rVV10 gives a nitrogen-for-selenium substitution (N_Se) (site 5 of 7) in ReW3SSe7 in Pm, no. 6 (x_N = 14.3%) a density of states within about 0.4 eV of the Fermi level of 0.173 states/eV per atom, a net spin moment of the cell of 0.000 μB and a largest spin moment on one atom of 0.000 μB.
PBEsol gives a neutral germanium self-interstitial (Ge_i) in IrMgSrGe2 in I-4m2, no. 119 (periodic cell with 25 atoms) a density of states within about 0.4 eV of the Fermi level of 0.452 states/eV per atom.
rVV10 gives an antimony-for-zirconium substitution (Sb_Zr) in TiZrTe4 in P2/m, no. 10 (substitution level 1/4) a density of states within about 0.4 eV of the Fermi level of 0.410 states/eV per atom.
r²SCAN gives Ti2WSiC4 in Pm, no. 6 a density of states within about 0.4 eV of the Fermi level of 0.319 states/eV per atom.
PBEsol predicts that a silicon-for-aluminum substitution (Si_Al) in Al2Ni5Ge in C2/m, no. 12 (substitution level 1/8) (remark: doubtful: the average over energy may be far from the value at the Fermi level itself, and can even change the other way) has a density of states within about 0.4 eV of the Fermi level of 0.548 states/eV per atom.
vdW-DF3-opt1 gives Al3Cu2RhScZr2 in Amm2, no. 38 (remark: doubtful: the average over energy may be far from the value at the Fermi level itself, and can even change the other way) a density of states within about 0.4 eV of the Fermi level of 0.792 states/eV per atom.
optB88-vdW predicts that Ga2Ti6As in P-62m, no. 189 has a density of states within about 0.4 eV of the Fermi level of 0.925 states/eV per atom.
PBEsol predicts that a manganese-for-iridium substitution (Mn_Ir) (next to 6 Cu and 6 Ir) in Cu2Ir3 in R-3m, no. 166 (substitution level 1/21) has a density of states within about 0.4 eV of the Fermi level of 0.848 states/eV per atom, a spin polarisation near the Fermi level of 0.18 %, a net spin moment of the cell of 3.86 μB and a largest spin moment on one atom of 3.305 μB.
BEEF-vdW predicts that a silver-for-copper substitution (Ag_Cu) in Ga2CuPd3 in C2/c, no. 15 (substitution level 1/4) has a density of states within about 0.4 eV of the Fermi level of 0.263 states/eV per atom.
MS1 predicts that a neutral tin-site vacancy (V_Sn) (6-fold site) in Sn4Pt3 in R-3m, no. 166 (periodic cell with 28 atoms) has a density of states within about 0.4 eV of the Fermi level of 0.353 states/eV per atom.
HSEsol gives a silicon-for-germanium substitution (Si_Ge) in Cr3GeC in Cmcm, no. 63 (substitution level 1/6) a density of states within about 0.4 eV of the Fermi level of 0.281 states/eV per atom, a spin polarisation near the Fermi level of -8.29 % and a largest spin moment on one atom of 1.849 μB.
HISS predicts that GaMn2ZrHf3Sb2 in Amm2, no. 38 (remark: not the ground state; doubtful: it relaxed to a cell whose proportions differ from the given one's by over 8%) has a density of states within about 0.4 eV of the Fermi level of 0.321 states/eV per atom, a spin polarisation near the Fermi level of 12.80 % and a largest spin moment on one atom of 4.514 μB.
HSE06 predicts that Au6Mg in P4/mmm, no. 123 has a density of states within about 0.4 eV of the Fermi level of 0.239 states/eV per atom.
PBEsol predicts that a neutral N vacancy (next to 1 Hf and 5 Ti) in HfTi5N4 in P-1 (30-atom cell) has a density of states within about 0.4 eV of the Fermi level of 0.628 states/eV per atom.
LDA predicts that a neutral Y vacancy in YZrZn4 in F-43m (24-atom cell) has a density of states within about 0.4 eV of the Fermi level of 0.793 states/eV per atom.
revTPSS predicts that Ca substituting for Y in YPb3 in Pm-3m (25% Ca) has a density of states within about 0.4 eV of the Fermi level of 0.541 states/eV per atom.